First-principles data

We ran r2SCAN+rVV10 on Ag2CdSiTe4 (I-42m) and found that its mean vibrational wavenumber of the Ag sublattice is 82 cm-1, its mean vibrational wavenumber of the Cd sublattice is 88 cm-1, its mean vibrational wavenumber of the Si sublattice is 310 cm-1 and its mean vibrational wavenumber of the Te sublattice is 109 cm-1.